Relaxed structures from a DFT study of the aqueous oxidation of the Si-Si bond of SiH2(SiH3)-SiH3 (a cluster model of silicon) by H2O2 with NH3; 3 further explicit waters, its parts already together, multistep oxidation

They can include metastable forms and fragments. Learned potentials proposed many of the starting structures.

An intermediate (19 H, 1 N, 5 O and 3 Si atoms, singlet), relaxed in B3LYP-D4 in a continuum of water:
28
pbc="F F F"
Si -1.868 2.735 -0.182
Si -1.155 0.817 -1.335
Si -2.433 -1.013 -0.609
O -0.422 -1.536 0.476
O -0.576 -2.8 1.18
N 1.774 -1.931 -0.931
O 3.433 0.322 -0.435
O 1.988 1.873 1.288
O 0.088 0.244 2.324
H -3.307 2.994 -0.458
H -1.1 3.947 -0.579
H -1.71 2.553 1.286
H 0.314 0.673 -1.158
H -1.402 1.049 -2.788
H -2.158 -2.375 -1.144
H -3.73 -0.687 -1.334
H -2.896 -0.991 0.801
H 2.429 -1.133 -0.765
H -1.027 -3.359 0.522
H 0.858 -1.772 -0.365
H 1.56 -1.988 -1.932
H 2.223 -2.805 -0.643
H 2.93 0.897 0.198
H 4.267 0.12 0.015
H 1.545 2.587 0.805
H 1.253 1.311 1.655
H -0.136 -0.452 1.626
H -0.74 0.72 2.483

An intermediate (19 H, 1 N, 5 O and 3 Si atoms, singlet), relaxed in B3LYP-D4 in a continuum of water:
28
pbc="F F F"
Si -1.882 2.723 -0.195
Si -1.109 0.812 -1.321
Si -2.324 -1.05 -0.521
O -0.586 -1.54 0.389
O -0.692 -2.784 1.139
N 1.767 -1.907 -0.921
O 3.421 0.312 -0.415
O 2.003 1.883 1.303
O 0.109 0.209 2.295
H -3.358 2.853 -0.345
H -1.266 3.981 -0.702
H -1.585 2.63 1.26
H 0.375 0.781 -1.199
H -1.415 1.002 -2.77
H -2.242 -2.404 -1.153
H -3.6 -0.597 -1.274
H -2.926 -1.004 0.844
H 2.412 -1.103 -0.725
H -0.898 -3.437 0.445
H 0.836 -1.753 -0.428
H 1.612 -1.98 -1.931
H 2.195 -2.778 -0.59
H 2.933 0.901 0.218
H 4.256 0.1 0.029
H 1.556 2.589 0.813
H 1.273 1.306 1.652
H -0.168 -0.441 1.59
H -0.699 0.698 2.514
